DFT results

1. O vacancy near the interface of Al₂O₃ on cation-terminated In₀.₅Ga₀.₅As(001), 5.8 Å into the amorphous Al2O3 from interface 1, the upper cation-terminated (001) face of In0.5Ga0.5As against Al2O3, total charge 0, reaction: the O vacancy + H2 → 2 H on its cations: r2SCAN+rVV10 (remark: one path at one site in one model; the H2 is bound to the site; not checked against measurements) ETS − EIS 0.04 eV, reverse reaction barrier 1.98 eV, energy of the final state relative to the initial state -1.94 eV